Simulation summary

DFT (r2SCAN) run on ordered Ba0.75Sr0.25Zn (No. 123) finished: 450 nm reflectance = 65 %, 550 nm reflectance = 59 %, 633 nm reflectance = 55 %, 650 nm reflectance = 54 %
DFT (r2SCAN) run on Ga3Ni2Mg (No. 63) finished: 450 nm reflectance = 48 %, 550 nm reflectance = 51 %, 633 nm reflectance = 56 %, 650 nm reflectance = 58 %
DFT (r2SCAN) run on ScIrGa (Pnma) finished: 450 nm reflectance = 51 %, 550 nm reflectance = 50 %, 633 nm reflectance = 52 %, 650 nm reflectance = 53 %
DFT (r2SCAN) run on Au3Ba4Ge (No. 25) finished: 450 nm reflectance = 34 %, 550 nm reflectance = 40 %, 633 nm reflectance = 46 %, 650 nm reflectance = 46 %